Computed values

Task: estimate the DFT (PBEsol) result for YSc₂Cu₃O₆ [No. 12] (remark: doubtful: it relaxed to a cell whose proportions differ from the given one's by over 8%).
Answer: longitudinal speed of sound in a polycrystal 6.406 km/s, transverse speed of sound in a polycrystal 2.978 km/s and elastic Debye temperature 421.0 K

Task: estimate the r2SCAN meta-GGA result for half-Heusler TiRhSb.
Answer: longitudinal speed of sound in a polycrystal 5.471 km/s, transverse speed of sound in a polycrystal 2.794 km/s and elastic Debye temperature 349.3 K

Q: What does PET-OMAD-S (machine-learned potential) give for Ta₃Ir [No. 223]?
A: The longitudinal speed of sound in a polycrystal is 4.633 km/s, the transverse speed of sound in a polycrystal is 2.523 km/s and the elastic Debye temperature is 327.7 K.

Task: estimate the HSEsol result for SrLuCo₄Ge₄ [No. 65].
Answer: longitudinal speed of sound in a polycrystal 5.419 km/s, transverse speed of sound in a polycrystal 3.230 km/s and elastic Debye temperature 427.5 K

Q: What does DFT (PBEsol) give for Mn₂InGe [No. 123]?
A: The longitudinal speed of sound in a polycrystal is 4.982 km/s, the transverse speed of sound in a polycrystal is 2.706 km/s and the elastic Debye temperature is 371.6 K.

Q: What does DFT (PBEsol) give for V₂MoN₃ [No. 155]?
A: The longitudinal speed of sound in a polycrystal is 9.804 km/s, the transverse speed of sound in a polycrystal is 5.915 km/s and the elastic Debye temperature is 939.9 K.

Task: estimate the MACE-MPA-0 (machine-learned potential) result for K2ZrRuO6 [Fm-3m].
Answer: longitudinal speed of sound in a polycrystal 7.294 km/s, transverse speed of sound in a polycrystal 4.059 km/s and elastic Debye temperature 566.4 K

Task: estimate the DFT (PBEsol) result for BaSr₂H₃O₃Br₃ [No. 146].
Answer: longitudinal speed of sound in a polycrystal 3.400 km/s, transverse speed of sound in a polycrystal 1.632 km/s and elastic Debye temperature 202.0 K

Task: estimate the DFT (PBEsol) result for SiGe [P-6m2].
Answer: longitudinal speed of sound in a polycrystal 6.298 km/s, transverse speed of sound in a polycrystal 3.778 km/s and elastic Debye temperature 449.4 K

Task: estimate the DFT (PBEsol) result for InAl6P7 [Imm2].
Answer: longitudinal speed of sound in a polycrystal 7.144 km/s, transverse speed of sound in a polycrystal 3.956 km/s and elastic Debye temperature 475.0 K

Task: estimate the DFT (PBEsol) result for MgZn₃Zr₄Rh₄ [No. 107].
Answer: longitudinal speed of sound in a polycrystal 5.083 km/s, transverse speed of sound in a polycrystal 2.665 km/s and elastic Debye temperature 349.9 K

Q: What does DFT (PBEsol) give for InAl4P5 [Cm]?
A: The longitudinal speed of sound in a polycrystal is 6.886 km/s, the transverse speed of sound in a polycrystal is 3.806 km/s and the elastic Debye temperature is 455.3 K.